[r2SCAN+rVV10] polar Pca2_1 HfO₂(001) slab between the (110) faces of two tungsten electrodes shorted together, 8 cation planes thick, bcc W strained to fit the film, abrupt single-domain model, polarization counted from cubic fluorite, with 1/2 O removed for each outermost cation at its top interface, polarized away from the top interface, planes counted from the interface that the polarization points away from (remark: not checked against measurements): local density of states at the Fermi energy in cation plane 1 = 0.24 per eV per cation, local density of states at the Fermi energy in cation plane 2 = 0.0098 per eV per cation, local density of states at the Fermi energy in cation plane 3 = 0.00054 per eV per cation, local density of states at the Fermi energy in cation plane 4 = 4.9e-05 per eV per cation, local density of states at the Fermi energy in cation plane 5 = 5.7e-05 per eV per cation, local density of states at the Fermi energy in cation plane 6 = 0.00063 per eV per cation
[r2SCAN+rVV10] shorted thin-film capacitor of wurtzite-structured Ga₀.₆₇Sc₀.₃₃N(0001) with N-terminated VN(111) as top and bottom electrodes, 8 cation planes thick, ordered alloy with zigzag chains of the rarer cation, rock-salt VN strained to fit the film, abrupt single-domain model, planes counted from the interface that the polarization points away from (remark: not checked against measurements; an electrode reconstructed): local density of states at the Fermi energy in cation plane 1 = 0.0089 per eV per cation, local density of states at the Fermi energy in cation plane 2 = 0.0012 per eV per cation, local density of states at the Fermi energy in cation plane 3 = 0.00022 per eV per cation, local density of states at the Fermi energy in cation plane 4 = 5.4e-05 per eV per cation, local density of states at the Fermi energy in cation plane 5 = 8.2e-05 per eV per cation, local density of states at the Fermi energy in cation plane 6 = 0.00030 per eV per cation
[r2SCAN+rVV10] tetragonal P4mm KNbO₃(001) ferroelectric capacitor with V(001) electrodes under short-circuit boundary conditions, 16 cation planes thick, ending in NbO2 below and KO above, bcc V strained to fit the film, abrupt single-domain model, polarized away from the top interface, planes counted from the interface that the polarization points away from (remark: not checked against measurements; the electrode is strained by up to 5.8%): local density of states at the Fermi energy in cation plane 1 = 0.027 per eV per cation, local density of states at the Fermi energy in cation plane 2 = 0.47 per eV per cation, local density of states at the Fermi energy in cation plane 3 = 0.0045 per eV per cation, local density of states at the Fermi energy in cation plane 4 = 0.24 per eV per cation, local density of states at the Fermi energy in cation plane 5 = 0.0028 per eV per cation, local density of states at the Fermi energy in cation plane 6 = 0.17 per eV per cation
[r2SCAN+rVV10] polar Pca2_1 Hf₀.₅Zr₀.₅O₂(001) slab between the (110) faces of two tungsten electrodes shorted together, 8 cation planes thick, ordered alloy, bcc W strained to fit the film, abrupt single-domain model, polarization counted from cubic fluorite, polarized from bottom to top, with one added O atom between cation planes 5 and 6 from the bottom, one per 79 Å², neutral cell, planes counted from the interface that the polarization points away from (remark: not checked against measurements): local density of states at the Fermi energy in cation plane 1 = 0.097 per eV per cation, local density of states at the Fermi energy in cation plane 2 = 0.0046 per eV per cation, local density of states at the Fermi energy in cation plane 3 = 0.00023 per eV per cation, local density of states at the Fermi energy in cation plane 4 = 1.8e-05 per eV per cation, local density of states at the Fermi energy in cation plane 5 = 5.2e-05 per eV per cation, local density of states at the Fermi energy in cation plane 6 = 0.00066 per eV per cation
[r2SCAN+rVV10] short-circuited Pt(111)/wurtzite Al₀.₆₇Sc₀.₃₃N(0001)/Pt(111) capacitor, 8 cation planes thick, ordered alloy with zigzag chains of the rarer cation, fcc Pt strained to fit the film, abrupt single-domain model, with Ga in place of all the outermost cations at its top interface, polarized toward the top interface, planes counted from the interface that the polarization points away from (remark: not checked against measurements): local density of states at the Fermi energy in cation plane 1 = 0.021 per eV per cation, local density of states at the Fermi energy in cation plane 2 = 0.0026 per eV per cation, local density of states at the Fermi energy in cation plane 3 = 0.00034 per eV per cation, local density of states at the Fermi energy in cation plane 4 = 9.7e-05 per eV per cation, local density of states at the Fermi energy in cation plane 5 = 0.00042 per eV per cation, local density of states at the Fermi energy in cation plane 6 = 0.00069 per eV per cation
[r2SCAN+rVV10] short-circuited Rh/o-Hf₀.₅Zr₀.₅O₂/Rh heterostructure (polar Pca2_1 phase, all layers (111)-oriented), 6 cation planes thick, ordered alloy, fcc Rh strained to fit the film, abrupt single-domain model, polarization counted from cubic fluorite, with 1/2 H added for each outermost cation at its top interface, polarized toward the top interface, planes counted from the interface that the polarization points away from (remark: not checked against measurements): local density of states at the Fermi energy in cation plane 1 = 0.046 per eV per cation, local density of states at the Fermi energy in cation plane 2 = 0.0027 per eV per cation, local density of states at the Fermi energy in cation plane 3 = 0.00013 per eV per cation, local density of states at the Fermi energy in cation plane 4 = 0.00016 per eV per cation, local density of states at the Fermi energy in cation plane 5 = 0.0029 per eV per cation, local density of states at the Fermi energy in cation plane 6 = 0.053 per eV per cation
[r2SCAN+rVV10] a shorted capacitor of polar (Pca21) HfO2 (001) between Ti-ended TiN(111) electrodes, 8 cation planes thick, rock-salt TiN strained to fit the film, abrupt single-domain model, polarization counted from cubic fluorite, with 1/2 O added for each outermost cation at its top interface, polarized toward the top interface, planes counted from the interface that the polarization points away from (remark: not checked against measurements): local density of states at the Fermi energy in cation plane 1 = 0.21 per eV per cation, local density of states at the Fermi energy in cation plane 2 = 0.0099 per eV per cation, local density of states at the Fermi energy in cation plane 3 = 0.0012 per eV per cation, local density of states at the Fermi energy in cation plane 4 = 0.00014 per eV per cation, local density of states at the Fermi energy in cation plane 5 = 0.00024 per eV per cation, local density of states at the Fermi energy in cation plane 6 = 0.0037 per eV per cation
[r2SCAN+rVV10] RuO₂/o-Hf₀.₅Zr₀.₅O₂/RuO₂ stack in short circuit ((001)-oriented Pca2_1 film, O-terminated (100) electrodes), 8 cation planes thick, ordered alloy, rutile RuO2 strained to fit the film, abrupt single-domain model, polarization counted from cubic fluorite, with 1/2 O removed and 1/2 F added for each outermost cation at its top interface, polarized away from the top interface, planes counted from the interface that the polarization points away from (remark: not checked against measurements): local density of states at the Fermi energy in cation plane 1 = 0.029 per eV per cation, local density of states at the Fermi energy in cation plane 2 = 0.0013 per eV per cation, local density of states at the Fermi energy in cation plane 3 = 0.00013 per eV per cation, local density of states at the Fermi energy in cation plane 4 = 1e-05 per eV per cation, local density of states at the Fermi energy in cation plane 5 = 1.3e-05 per eV per cation, local density of states at the Fermi energy in cation plane 6 = 0.00016 per eV per cation
[r2SCAN+rVV10] short-circuited Mo(110)/wurtzite Al₀.₆₇Sc₀.₃₃N(0001)/Mo(110) capacitor, 8 cation planes thick, ordered alloy with zigzag chains of the rarer cation, bcc Mo strained to fit the film, single domain, with In in place of all the outermost cations at its top interface, polarized away from the top interface, planes counted from the interface that the polarization points away from (remark: not checked against measurements; an interface reacted): local density of states at the Fermi energy in cation plane 1 = 0.16 per eV per cation, local density of states at the Fermi energy in cation plane 2 = 0.0092 per eV per cation, local density of states at the Fermi energy in cation plane 3 = 0.0028 per eV per cation, local density of states at the Fermi energy in cation plane 4 = 0.00034 per eV per cation, local density of states at the Fermi energy in cation plane 5 = 0.00034 per eV per cation, local density of states at the Fermi energy in cation plane 6 = 0.0016 per eV per cation
[r2SCAN+rVV10] polar Pca2_1 ZrO₂(111) slab between the (0001) faces of two ruthenium electrodes shorted together, 6 cation planes thick, hcp Ru strained to fit the film, abrupt single-domain model, polarization counted from cubic fluorite, with 1/2 O added for each outermost cation at its top interface, polarized away from the top interface, planes counted from the interface that the polarization points away from (remark: not checked against measurements): local density of states at the Fermi energy in cation plane 1 = 0.017 per eV per cation, local density of states at the Fermi energy in cation plane 2 = 0.00086 per eV per cation, local density of states at the Fermi energy in cation plane 3 = 6.8e-05 per eV per cation, local density of states at the Fermi energy in cation plane 4 = 0.00026 per eV per cation, local density of states at the Fermi energy in cation plane 5 = 0.0050 per eV per cation, local density of states at the Fermi energy in cation plane 6 = 0.10 per eV per cation